[PET-OMat-S (machine-learned potential)] tetragonal W5RuIr4 [P4/mmm, no. 123]: elastic constant C44 = 201.6 GPa, Poisson's ratio (Hill average) = 0.276, longitudinal speed of sound in a polycrystal = 5.266 km/s, transverse speed of sound in a polycrystal = 2.931 km/s, elastic Debye temperature = 392.7 K